{"compound": "interstitial Se in the amorphous film of an a-Ti0.50(Si,Ge)0.50/Si0.5Ge0.5 contact (site 1, 1 Ti, 4 Ge and 4 Si neighbors, sample 3)", "method": "r2SCAN meta-GGA", "extra volume due to the impurity atom [Å³]": 28.6, "residual energy (dopant removed) [eV]": -0.00048, "absolute residual volume change after dopant removal [Å³]": 1.6}
{"compound": "W Σ13(510) GB (2× supercell) with interstitial S at site 3 and substitutional S at the compressed site", "method": "r2SCAN meta-GGA", "segregation energy per defect [eV]": -2.21, "grain boundary excess energy [J m-2]": 1.09, "excess volume ΔV/A [Å]": 0.792, "RA [fΩ m²]": 1.692}
{"compound": "S hopping along Si¹⁺-O-Si⁴⁺ at a Si(110)/SiO2 interface, model C (across 10: Si-O-Si 135°)", "method": "r²SCAN (VASP, relaxed, cutoff ev: 600, mesh: 3)", "defect formation energy E_form, taking the atom in crystalline silicon as the reference [eV]": 1.11}
{"compound": "Σ3 (110) twist boundary in molybdenum with interstitial nitrogen at position 1", "method": "r²SCAN (our DFT code, on a learned potential's structure, mesh ang: 32)", "segregation energy per defect [eV]": -0.63}
{"compound": "P_Ge at the a-Ti0.50(Si,Ge)0.50/Si0.5Ge0.5 contact (plane 5, site 3, 3 Ge + 1 Si neighbours, sample 9)", "method": "r²SCAN (our DFT code, on VASP's structure)", "impurity segregation energy from the bulk [eV]": -0.17, "electron barrier height shift [eV]": -0.780}
{"compound": "Σ = 13 (320) boundary in copper", "method": "r²SCAN (VASP, on a learned potential's structure, cutoff ev: 450, mesh ang: 32)", "grain boundary excess energy [J m-2]": 0.841}
{"compound": "Ga_Ge at the a-Ti0.50(Si,Ge)0.50/Si0.5Ge0.5 contact (plane 4, site 3, 2 Ge + 2 Si neighbours, sample 1)", "method": "r²SCAN (VASP, unrelaxed, k points: 2)", "impurity segregation energy from the bulk [eV]": -0.23, "electron barrier height shift [eV]": 0.834}
{"compound": "O2 interacting with the Mo(110) slab carrying 3/4 ML of chemisorbed oxygen", "method": "BEEF-vdW (VASP)", "activation barrier for dissociation of O2 [eV]": 0.00, "O2 dissociative chemisorption energy [eV]": -6.03, "Φ before O2 adsorption [eV]": 6.41}
{"compound": "interstitial As in the amorphous film of an a-Ti0.50(Si,Ge)0.50/Si0.5Ge0.5 contact (site 1, 1 Ti, 3 Ge and 4 Si neighbors, sample 14)", "method": "r²SCAN (our DFT code, on VASP's structure, force limit: 0.01)", "impurity segregation energy from the bulk [eV]": 1.74, "electron barrier height shift [eV]": 0.002}
{"compound": "O-decorated Σ9(114) GB of Cu (interstitial position 1)", "method": "r²SCAN (our DFT code, on a learned potential's structure, mesh ang: 32)", "segregation energy per defect [eV]": -0.75}
{"compound": "phosphorus jump along Si(IV)-O-Si(IV) in amorphous SiO2 model A with net charge +1 (across bridge 3, Si-O-Si bond angle of 123°)", "method": "HSE06 hybrid DFT", "ΔE_f referenced to the atom in the Si crystal and the host at the same charge q [eV]": -1.51}
{"compound": "Pb hop along Si(0)-Ge-O at a strain of +2.5% (Ge in place of Si(II), Si(001)/SiO2 interface, model A, entry #3, r(Si-Si) = 2.40 Å, θ(Si-O-Si) = 126°)", "method": "PET-MAD (a learned potential)", "energy change ΔE of the diffusion jump [eV]": -3.26}
{"compound": "oxygen on Re(0001) at +6.5% strain", "method": "the mean of r²SCAN and BEEF-vdW", "adsorption energy E_ads of O at 1/4 monolayer [eV]": -3.92, "ΔE_ads(O, 1/4 → 1/2 ML) [eV]": -3.77, "differential O chemisorption energy (1/2 → 1 ML) [eV]": -3.26, "change in work function at a coverage of 1/4 monolayer [eV]": 0.10, "surface-normal vibrational wavenumber of O at 1/4 ML [cm^-1]": 489, "layer inversion energy for the two outermost layers under adsorbed oxygen [eV per atom]": 0.00}
{"compound": "Σ5(210) Cu tilt boundary decorated with S at the open substitutional site", "method": "LDA (SIESTA, unrelaxed, basis: single-ζ polarised, mesh ang: 24, reach ang: 9, transmission mesh ang: 90)", "RA [fΩ m²]": 0.742}
{"compound": "oxygen on Ir_ML/Au(111)", "method": "the mean of r²SCAN and BEEF-vdW", "adsorption energy E_ads of O at 1/4 monolayer [eV]": -3.06, "layer inversion energy for the two outermost layers under adsorbed oxygen [eV per atom]": 0.78}
{"compound": "Ga_Si at the a-Ti0.50Si0.50/Si contact (plane 4, site 1, 4 Si neighbours, sample 11)", "method": "r²SCAN (VASP, relaxed, k points: 4, spin orbit: False)", "impurity segregation energy from the bulk [eV]": -0.87, "electron barrier height shift [eV]": 0.414, "extra volume due to the impurity atom [Å³]": 1.23}
{"compound": "oxygen on Ti(0001), after 1000 L of O2 at 300 K", "method": "kinetic Monte Carlo on r²SCAN (VASP)", "O adatom coverage [ML]": 1}
{"compound": "P impurity occupying Si site 2 in the amorphous Co0.50Si0.50 contact film on Si (sample 1, neighbouring atoms: 4 Co and 2 Si)", "method": "HSE06 + spin-orbit coupling", "impurity segregation energy from the bulk [eV]": -0.6, "electron barrier height shift [eV]": 0.01}
{"compound": "B for Si in plane 5 (site 1, with 4 Si as neighbours) at a contact of amorphous Ti0.50Si0.50 on Si, sample 23", "method": "a tunnelling model on HSE06 + spin-orbit coupling", "log₁₀[ρ_c/(Ω cm²)]": -9.39}
{"compound": "Ru (10-13) grain boundary with P at interstitial site 1", "method": "r2SCAN meta-GGA", "segregation energy per defect [eV]": -0.66, "excess volume ΔV/A [Å]": 0.438}
{"compound": "oxygen on Rh_ML/Ru(0001) exposed to 100 L O2 at 600 K", "method": "r²SCAN (VASP)", "E_ads of the last O atoms [eV]": -1.16, "average O adsorption energy [eV]": -1.70}
{"compound": "O/Al(111) (ε = -4.5%)", "method": "r²SCAN (VASP, free layers: 2, k points: 12, layers: 4)", "adsorption energy E_ads of O at 1/4 monolayer [eV]": -4.53, "ΔE_ads(O, 1/4 → 1/2 ML) [eV]": -4.53, "change in work function at a coverage of 1/4 monolayer [eV]": -0.03, "surface-normal vibrational wavenumber of O at 1/4 ML [cm^-1]": 449}
{"compound": "Sb for Ge in the film (site 6, with 5 Ti, 1 Ge and 1 Si as neighbours) at a contact of amorphous Ti0.50(Si,Ge)0.50 on Si0.5Ge0.5, wide sample 4", "method": "r²SCAN (VASP, relaxed, k points: 3, spin orbit: False)", "impurity segregation energy from the bulk [eV]": -0.78, "electron barrier height shift [eV]": 0.002, "extra volume due to the impurity atom [Å³]": 4.81}
{"compound": "single beryllium hop between two O neighbors of Ge on the Si(IV) site in noncrystalline SiO2 (structural model E, site 125, 153° and 152° Si-O-Si linkages)", "method": "HSE06 hybrid DFT", "defect formation energy E_form, taking the atom in crystalline silicon as the reference [eV]": -3.20}
{"compound": "wide sample 6 of the C-doped a-Ti0.50(Si,Ge)0.50/Si0.5Ge0.5 contact stack (dopant on Ge site 24 of the film, coordination shell of 7 Ti)", "method": "HSE06 (VASP, unrelaxed)", "impurity segregation energy from the bulk [eV]": -0.06, "electron barrier height shift [eV]": -0.001}
{"compound": "C jump along Si⁰–Si³⁺–O at Si(110)/SiO2 (model H, entry 17, d_Si–Si = 2.34 Å, θ_Si–O–Si = 129°)", "method": "r²SCAN (VASP, relaxed, arrangements: 3)", "defect formation energy E_form, taking the atom in crystalline silicon as the reference [eV]": 1.81}
{"compound": "elementary silicon diffusion step along the O–Si⁴⁺–O linkage in model A of the Si(110)–SiO2 boundary (around site 22, Si–O–Si = 142° and 128°)", "method": "HSE06 hybrid DFT", "defect formation energy E_form, taking the atom in crystalline silicon as the reference [eV]": 3.58}
{"compound": "As for Si in plane 2 (site 1, with 4 Si as neighbours) at a contact of amorphous Ti0.50Si0.50 on Si, sample 1", "method": "r²SCAN (VASP, relaxed)", "impurity segregation energy from the bulk [eV]": -0.63, "electron barrier height shift [eV]": -0.100, "extra volume due to the impurity atom [Å³]": 3.67}
{"compound": "P impurity occupying Si site 1 in the amorphous Ti0.50Si0.50 contact film on Si (sample 6, neighbouring atoms: 2 Ti and 4 Si)", "method": "r2SCAN meta-GGA", "extra volume due to the impurity atom [Å³]": -2.62, "residual energy (dopant removed) [eV]": 0.00048, "absolute residual volume change after dopant removal [Å³]": 0.10}
{"compound": "a (21-30) grain boundary in Ru with S in hole 1 and C for its roomy atom", "method": "r2SCAN meta-GGA", "segregation energy per defect [eV]": -1.00, "grain boundary excess energy [J m-2]": 0.82, "excess volume ΔV/A [Å]": 1.01, "RA [fΩ m²]": 1.029}
{"compound": "Ru (10-14) grain boundary with S at interstitial site 1", "method": "r2SCAN meta-GGA", "segregation energy per defect [eV]": -2.70, "excess volume ΔV/A [Å]": 0.572}
{"compound": "O/Zr(0001) (ε = +2%)", "method": "r²SCAN (VASP, free layers: 2, k points: 12, layers: 4)", "adsorption energy E_ads of O at 1/4 monolayer [eV]": -6.38, "surface-normal vibrational wavenumber of O at 1/4 ML [cm^-1]": 421}